Computed values

- rutile GeO2 (space group P42/mnm), +4.5% shear strain between [100] and [001]: rigid-ion Morse (force field) energy relative to the unstrained cell 10.04 meV/atom, shear stress 7.590 GPa
- ZrTi2TaVN5 (space group No. 44), under uniaxial strain of -4.5% in the [001] direction, other dimensions fixed: SevenNet-0 (machine-learned potential) energy relative to the unstrained cell 29.64 meV/atom, uniaxial stress, positive in tension -21.91 GPa
- ordered Ge0.75Si0.25 (space group No. 156), under uniaxial strain of -1.5% in the [0001] direction, other dimensions fixed: PBE energy relative to the unstrained cell 2.722 meV/atom, uniaxial stress, positive in tension -2.504 GPa
- ordered Sn0.5Si0.5O2 (space group No. 65), -0.8% isotropic strain within the (100) plane: CHGNet 0.3.0+D3(BJ) (machine-learned potential) energy relative to the unstrained cell 1.782 meV/atom, mean in-plane stress, positive in tension -3.662 GPa
- ilmenite-type magnesium titanate, -1% isotropic strain within the (0001) plane: rigid-ion Morse (force field) energy relative to the unstrained cell 2.668 meV/atom, mean in-plane stress, positive in tension -4.113 GPa
- ordered Ge0.375Si0.625 (space group No. 156), -1.5% (0001) biaxial strain, out-of-plane dimension fixed: Tersoff (force field) energy relative to the unstrained cell 6.770 meV/atom, mean in-plane stress, positive in tension -3.576 GPa
- Zn3Ga2O6 (space group R3m), +1% biaxial strain in the (0001) plane: MACE-MPA-0 (machine-learned potential) energy relative to the unstrained cell 1.971 meV/atom, mean in-plane stress, positive in tension 2.672 GPa
- ordered Hg0.5Zn0.5Te (space group No. 160), +2.4% (0001) biaxial strain, out-of-plane dimension fixed: PBEsol energy relative to the unstrained cell 10.62 meV/atom, mean in-plane stress, positive in tension 2.222 GPa